Simulation summary

amorphous SiO2 with 4.1 OH per nm², trimethylindium adsorbed on a full inhibitor layer of (dimethylamino)trimethylsilane (bound by SiMe3(NMe2) + H* → SiC3H9* + C2H7N; 2.8 per nm²), less one molecule per cell,, 1.45 nm² cell | rev-vdW-DF2//r²SCAN+rVV10 (remark: not checked against measurements; one patch of a glass that a learned potential made; the slab has a lower form) | molecular adsorption energy (negative if bound) -0.54 eV